- hexagonal W2ZrC [No. 194]: PET-OMat-S (machine-learned potential) (remark: without LO-TO splitting) maximum zone-center phonon frequency (no LO-TO splitting) 632 cm-1
- CaSbAsO6 [P312]: mBJ m_e* 0.59 m0
- hexagonal Hf2CSb [No. 194]: DFT (r2SCAN) ΔE_f -0.86 eV per atom
- monoclinic CdKClBr2 [No. 11], constrained to the RbCdClBr2 lattice: r²SCAN+D3(BJ)-ATM lowest zone-centre optic mode frequency (negative when imaginary) 40.80 cm-1, average high-frequency dielectric constant 3.025, isotropically averaged refractive index n(λ → ∞) 1.739